Computed values

hydroxylated monoclinic HfO2(-111), with 2.3 terminal OH and 2.3 bridging OH per nm², O atom (in AlClHO; bonded to H and Al, and to Hf of the surface) of the adsorbed product of the step O-AlMeCl* + H2O → O-AlCl(OH)* + CH4 (earlier: AlMe2Cl monomer binds at O-H and loses Me as CH4), coverage 0.76 per nm²; PBEsol ΔSCF on r²SCAN+rVV10 geometries (remark: its lab check passed, but had no case like this; the product may have lower forms); O 1s binding energy (referenced to the vacuum level of the adsorbate-free surface, calibrated to one measured line) 537.58 eV; XPS chemical shift of O 1s from the substrate component 2.23 eV